According to PBEsol with a finer k-mesh on r2SCAN+rVV10 geometries, a short-circuited TiN(111)/Al0.67Sc0.33N(0001)/TiN(111) capacitor with a wurtzite film and Ti-terminated electrodes (8 cation planes thick, ordered alloy with zigzag chains of the rarer cation, rock-salt TiN strained to fit the film, abrupt single-domain model, polarized from bottom to top, with one added N atom in the layer of cation plane 5 from the bottom, one per 55 Å², neutral cell) (remark: not checked against measurements; the electrode is strained by up to 5.6%) has an uncorrected E_form of the added N (reference N2, 0 K) of 2.33 eV.

According to r2SCAN+rVV10, the Pt(111)/wz-Al0.67Sc0.33N(0001)/Pt(111) heterostructure under short-circuit conditions (8 cation planes thick, ordered alloy with zigzag chains of the rarer cation, fcc Pt strained to fit the film, abrupt single-domain model, polarized from bottom to top, with one added N atom in the layer of cation plane 6 from the bottom, one per 55 Å², neutral cell) (remark: not checked against measurements) has an uncorrected E_form of the added N (reference N2, 0 K) of 3.07 eV, a Bader electron transfer ΔN (defect → bottom-electrode atoms) of -0.01, a net electrons gained by the top electrode's host atoms from the defect (QTAIM) of -0.05 and a Bader charge of the added N of -1.18 e.